compound, system, method, remark, "net GPC (Ir, 200 °C) [atoms/nm²]"
thermal ALD of Ir on Ir(111) using CpIr(COD) and H2O2, "doses: 10 Pa for 2 s then 100 Pa for 10 s, with 5 s purges, cod: 1,5-cyclooctadiene", a mean-field microkinetic model on rev-vdW-DF2 (worse than guessing on published processes), "this model missed its lab check; the model has no sink for the precursor's carbon, so any that stays limits growth; no growth of Ir, with solid IrO2 favoured; that may be false, as this functional puts deposition too far uphill", 0.00